A surface Co atom (bonded to 9 Co, and to O of the adsorbate; level with the adsorbate-free surface's top heavy atom; one of 3 alike) beside reacted SOCl2 (split into S (on Co), O (on Co) and 2 × Cl (on Co)) on adsorbate-free Co(0001) (θ = 1.19 nm⁻²) was studied in r2SCAN+rVV10 (remark: other products may be lower), where its shortest bond length Co-Co equals 2.41 Å, its longest bond length Co-Co equals 2.53 Å and its bond length Co-O (to the adsorbate) equals 1.85 Å.